First-principles data

1. Au(111) on BaO(110) (rock salt structure): r2SCAN+rVV10 with HSE06 band edges n-type Schottky barrier 1.72 eV
2. Zn(0001) deposited on β-YF3-type YF3(111): r2SCAN+rVV10 (remark: this method failed a lab check: a work of adhesion's change between two substrates) interfacial work of separation 0.38 J m⁻², effective work of adhesion min(W_sep, 2γ_metal) 0.38 J m⁻², wetting angle 110 degrees